- zinc-blende GeSi, Na at the Ge position (NaGe): r²SCAN with HSE06 band edges (remark: not converged with the cell's size) no-phonon line energy for hole trapping by the defect in charge state -2 0.78 eV
- hawleyite (CdS), Cr at the Cd position (CrCd): r²SCAN with HSE06 band edges (remark: this method missed its lab check on levels) no-phonon line energy for hole trapping by the defect in charge state 0 1.22 eV, reorganisation energy λ for hole capture by a centre of charge 0 0.40 eV, ⟨ħω⟩ (h⁺ capture, initial q = 0) 28 meV, lower bound on the Huang–Rhys factor S for hole capture in charge state 0 14.2, classical activation energy for non-radiative capture of a hole by the defect with charge 0 0.41 eV, PL band width W(300 K) for hole capture by the 0 state 0.36 eV
- wurtzite ZnO in P63mc, Ag on Zn's site: DD-RSH-CAM (remark: this method missed its lab check on levels) ZPL position for electron capture by a center of charge 0 1.93 eV, relaxation energy for electron capture in charge state 0 0.90 eV, average phonon energy ⟨ħω⟩ for electron trapping at a defect of charge 0 63 meV, lower-bound estimate of the Huang–Rhys parameter S for electron trapping in charge state 0 14.3, classical barrier for nonradiative electron capture in the 0 charge state 0.30 eV, Eem (radiative e⁻ capture, initial charge 0) 1.03 eV
- diamond (C), substitutional Te (TeC): hybrid DFT (HSE06) no-phonon line energy for hole trapping by the defect in charge state +1 3.14 eV, reorganisation energy λ for hole capture by a centre of charge +1 0.60 eV, ⟨ħω⟩ (h⁺ capture, initial q = +1) 96 meV, lower bound on the Huang–Rhys factor S for hole capture in charge state +1 6.2, classical activation energy for non-radiative capture of a hole by the defect with charge +1 2.71 eV, photoluminescence peak energy for radiative recombination of a valence-band hole with the defect in charge state +1 2.55 eV
- rutile MgF2 in P42/mnm, P on Mg's site: hybrid DFT (HSE06) no-phonon line energy for hole trapping by the defect in charge state 0 6.38 eV, reorganisation energy λ for hole capture by a centre of charge 0 3.05 eV, ⟨ħω⟩ (h⁺ capture, initial q = 0) 41 meV, lower bound on the Huang–Rhys factor S for hole capture in charge state 0 74.3, classical activation energy for non-radiative capture of a hole by the defect with charge 0 0.91 eV, photoluminescence peak energy for radiative recombination of a valence-band hole with the defect in charge state 0 3.33 eV
- cristobalite-like GeSe2 in I-42d, interstitial O: r²SCAN+rVV10 with HSE06 band edges (remark: a lower state may be missing) no-phonon line energy for hole trapping by the defect in charge state -2 1.62 eV, reorganisation energy λ for hole capture by a centre of charge -2 0.98 eV, PL band width W(300 K) for hole capture by the -2 state 0.53 eV
- dysprosium oxide Dy2O3 in #206, N at the O position (NO): DD-RSH-CAM (remark: this method missed its lab check on levels) no-phonon line energy for hole trapping by the defect in charge state -1 3.49 eV, reorganisation energy λ for hole capture by a centre of charge -1 1.06 eV, ⟨ħω⟩ (h⁺ capture, initial q = -1) 49 meV, lower bound on the Huang–Rhys factor S for hole capture in charge state -1 21.8, classical activation energy for non-radiative capture of a hole by the defect with charge -1 1.39 eV, photoluminescence peak energy for radiative recombination of a valence-band hole with the defect in charge state -1 2.43 eV
- 4H-SiC in #186, Gd at the Si position (GdSi), Wyckoff 2a site, 4-fold coordinated by C, mean neighbour distance 1.88 Å: r²SCAN with HSE06 band edges (remark: this method missed its lab check on levels) ZPL position for electron capture by a center of charge 0 2.14 eV, relaxation energy for electron capture in charge state 0 0.39 eV, average phonon energy ⟨ħω⟩ for electron trapping at a defect of charge 0 66 meV, lower-bound estimate of the Huang–Rhys parameter S for electron trapping in charge state 0 6.0, classical barrier for nonradiative electron capture in the 0 charge state 1.92 eV, photoluminescence linewidth at 300 K for recombination of a conduction-band electron with the defect in charge state 0 0.41 eV
- HfZrO4 in Cmmm, Au on Zr's site: r²SCAN with HSE06 band edges no-phonon line energy for hole trapping by the defect in charge state -2 2.79 eV, reorganisation energy λ for hole capture by a centre of charge -2 1.04 eV, ⟨ħω⟩ (h⁺ capture, initial q = -2) 66 meV, lower bound on the Huang–Rhys factor S for hole capture in charge state -2 15.8, classical activation energy for non-radiative capture of a hole by the defect with charge -2 0.74 eV, PL band width W(300 K) for hole capture by the -2 state 0.67 eV
- Si2ON2 in Cmc21, interstitial Cr: hybrid DFT (HSE06) (remark: a lower state may be missing; this method missed its lab check on levels) ZPL position for electron capture by a center of charge +2 4.45 eV, relaxation energy for electron capture in charge state +2 1.47 eV, average phonon energy ⟨ħω⟩ for electron trapping at a defect of charge +2 63 meV, lower-bound estimate of the Huang–Rhys parameter S for electron trapping in charge state +2 23.2, classical barrier for nonradiative electron capture in the +2 charge state 1.50 eV, Eem (radiative e⁻ capture, initial charge +2) 2.98 eV
- tetragonal perovskite PbTiO3, Zn at the Ti position (ZnTi): DD-RSH-CAM (remark: may be too deep; a charge may not be stable) ZPL position for electron capture by a center of charge -1 3.32 eV, relaxation energy for electron capture in charge state -1 0.96 eV, average phonon energy ⟨ħω⟩ for electron trapping at a defect of charge -1 40 meV, lower-bound estimate of the Huang–Rhys parameter S for electron trapping in charge state -1 23.9, classical barrier for nonradiative electron capture in the -1 charge state 1.45 eV, Eem (radiative e⁻ capture, initial charge -1) 2.36 eV
- In4AsP3 in #215, H at the P position (HP), chemically ordered alloy: r²SCAN+rVV10 with HSE06 band edges no-phonon line energy for hole trapping by the defect in charge state +1 0.67 eV, reorganisation energy λ for hole capture by a centre of charge +1 0.75 eV, ⟨ħω⟩ (h⁺ capture, initial q = +1) 16 meV, lower bound on the Huang–Rhys factor S for hole capture in charge state +1 47.1, classical activation energy for non-radiative capture of a hole by the defect with charge +1 0.00 eV
- rutile SnO2 in #136, Si at the O position (SiO): r²SCAN with HSE06 band edges (remark: an unsure finite-size correction) no-phonon line energy for hole trapping by the defect in charge state +5 1.65 eV, reorganisation energy λ for hole capture by a centre of charge +5 0.92 eV, ⟨ħω⟩ (h⁺ capture, initial q = +5) 47 meV, lower bound on the Huang–Rhys factor S for hole capture in charge state +5 19.5, classical activation energy for non-radiative capture of a hole by the defect with charge +5 0.15 eV, PL band width W(300 K) for hole capture by the +5 state 0.58 eV
- rutile TiO2 in P42/mnm, interstitial Al: DD-RSH-CAM (remark: a lower state may be missing; this method missed its lab check on levels) no-phonon line energy for hole trapping by the defect in charge state +2 3.33 eV, reorganisation energy λ for hole capture by a centre of charge +2 1.16 eV, ⟨ħω⟩ (h⁺ capture, initial q = +2) 80 meV, lower bound on the Huang–Rhys factor S for hole capture in charge state +2 14.4, classical activation energy for non-radiative capture of a hole by the defect with charge +2 1.02 eV, photoluminescence peak energy for radiative recombination of a valence-band hole with the defect in charge state +2 2.17 eV
- B-Ta2O5 in C2/c, interstitial Cr: hybrid DFT (HSE06) (remark: a lower state may be missing; this method missed its lab check on levels) ZPL position for electron capture by a center of charge +4 3.58 eV, relaxation energy for electron capture in charge state +4 1.23 eV, average phonon energy ⟨ħω⟩ for electron trapping at a defect of charge +4 79 meV, lower-bound estimate of the Huang–Rhys parameter S for electron trapping in charge state +4 15.7, classical barrier for nonradiative electron capture in the +4 charge state 1.12 eV, Eem (radiative e⁻ capture, initial charge +4) 2.35 eV
- alpha-GeTe, Nb at the Ge position (NbGe): r²SCAN+rVV10 with HSE06 band edges (remark: a charge may not be stable; this method missed its lab check on levels) ZPL position for electron capture by a center of charge +1 0.50 eV, relaxation energy for electron capture in charge state +1 0.10 eV, photoluminescence linewidth at 300 K for recombination of a conduction-band electron with the defect in charge state +1 0.17 eV
- zinc indium gallium oxide ZnInGaO4 in #160, interstitial As (As_i): r²SCAN with HSE06 band edges (remark: a lower state may be missing) no-phonon line energy for hole trapping by the defect in charge state +1 2.15 eV, reorganisation energy λ for hole capture by a centre of charge +1 0.88 eV, ⟨ħω⟩ (h⁺ capture, initial q = +1) 53 meV, lower bound on the Huang–Rhys factor S for hole capture in charge state +1 16.6, classical activation energy for non-radiative capture of a hole by the defect with charge +1 0.46 eV, PL band width W(300 K) for hole capture by the +1 state 0.58 eV
- monoclinic HfO2 in #14, interstitial C (C_i): DD-RSH-CAM (remark: a lower state may be missing; a charge may not be stable; this method missed its lab check on levels) no-phonon line energy for hole trapping by the defect in charge state +1 4.36 eV, reorganisation energy λ for hole capture by a centre of charge +1 1.89 eV, ⟨ħω⟩ (h⁺ capture, initial q = +1) 88 meV, lower bound on the Huang–Rhys factor S for hole capture in charge state +1 21.4, classical activation energy for non-radiative capture of a hole by the defect with charge +1 0.81 eV, photoluminescence peak energy for radiative recombination of a valence-band hole with the defect in charge state +1 2.48 eV
- indium aluminum nitride InAl7N8 in #8, P at the N position (PN), alloy with ordered site occupancy, 2a crystallographic site with 4 adjacent aluminum atoms, 1.94 Å away on average: DD-RSH-CAM ZPL position for electron capture by a center of charge +1 3.93 eV, relaxation energy for electron capture in charge state +1 0.86 eV, average phonon energy ⟨ħω⟩ for electron trapping at a defect of charge +1 61 meV, lower-bound estimate of the Huang–Rhys parameter S for electron trapping in charge state +1 14.1, classical barrier for nonradiative electron capture in the +1 charge state 2.74 eV, Eem (radiative e⁻ capture, initial charge +1) 3.07 eV
- magnesium oxide MgO, Pt at the Mg position (PtMg): hybrid DFT (HSE06) no-phonon line energy for hole trapping by the defect in charge state 0 3.30 eV, reorganisation energy λ for hole capture by a centre of charge 0 1.48 eV, ⟨ħω⟩ (h⁺ capture, initial q = 0) 63 meV, lower bound on the Huang–Rhys factor S for hole capture in charge state 0 23.5, classical activation energy for non-radiative capture of a hole by the defect with charge 0 0.56 eV, photoluminescence peak energy for radiative recombination of a valence-band hole with the defect in charge state 0 1.82 eV
- 2H-MoTe2 in P63/mmc, B on Te's site: r²SCAN+rVV10 with HSE06 band edges ZPL position for electron capture by a center of charge 0 0.75 eV, relaxation energy for electron capture in charge state 0 0.10 eV, average phonon energy ⟨ħω⟩ for electron trapping at a defect of charge 0 38 meV, lower-bound estimate of the Huang–Rhys parameter S for electron trapping in charge state 0 2.7, classical barrier for nonradiative electron capture in the 0 charge state 0.98 eV, photoluminescence linewidth at 300 K for recombination of a conduction-band electron with the defect in charge state 0 0.19 eV
- baddeleyite (ZrO2), B at the Zr position (BZr): r²SCAN with HSE06 band edges + a polaron self-interaction correction (remark: this method missed its lab check on levels) ZPL position for electron capture by a center of charge 0 4.16 eV, relaxation energy for electron capture in charge state 0 1.22 eV, average phonon energy ⟨ħω⟩ for electron trapping at a defect of charge 0 61 meV, lower-bound estimate of the Huang–Rhys parameter S for electron trapping in charge state 0 20.0, classical barrier for nonradiative electron capture in the 0 charge state 1.77 eV, photoluminescence linewidth at 300 K for recombination of a conduction-band electron with the defect in charge state 0 0.71 eV
- In3AlAs4 in P-43m, Na on In's site, an ordered alloy: hybrid DFT (HSE06) (remark: may be too deep; a charge may not be stable) ZPL position for electron capture by a center of charge -1 0.56 eV, relaxation energy for electron capture in charge state -1 0.27 eV, average phonon energy ⟨ħω⟩ for electron trapping at a defect of charge -1 20 meV, lower-bound estimate of the Huang–Rhys parameter S for electron trapping in charge state -1 13.6, classical barrier for nonradiative electron capture in the -1 charge state 0.08 eV, Eem (radiative e⁻ capture, initial charge -1) 0.29 eV
- zinc-blende BN, interstitial Mo (Mo_i): hybrid DFT (HSE06) (remark: a lower state may be missing; not converged with the cell's size; this method missed its lab check on levels) ZPL position for electron capture by a center of charge +1 3.55 eV, relaxation energy for electron capture in charge state +1 0.53 eV, average phonon energy ⟨ħω⟩ for electron trapping at a defect of charge +1 138 meV, lower-bound estimate of the Huang–Rhys parameter S for electron trapping in charge state +1 3.8, classical barrier for nonradiative electron capture in the +1 charge state 4.31 eV, Eem (radiative e⁻ capture, initial charge +1) 3.02 eV